| formula | space group | method | remark | E<sub>mix</sub> (ref. ScNi<sub>5</sub> and ScPt<sub>5</sub>, both P6/mmm) [meV/atom] |
|---|---|---|---|---|
| ScNi<sub>2</sub>Pt<sub>3</sub> | Cmmm | MACE-MPA-0 (machine-learned potential) | doubtful: the cell and its end members may not have kept one structure | -96.72 |